[hybrid DFT (HSE06)] VFeF6 (R-3), +2% biaxial strain in the (0001) plane (remark: doubtful: the cell's symmetry or starting geometry may have kept it from a lower structure): volume = 14.2 Å³/atom
[DFT (PBEsol)] MgBeGe2As2P2 (C2): volume = 20.7 Å³/atom
[hybrid DFT (HSE06)] CdSnGeZnO4 (Pm): volume = 14.9 Å³/atom
[DFT (r2SCAN)] Pd2GaAl2 (C2/m): volume = 16.0 Å³/atom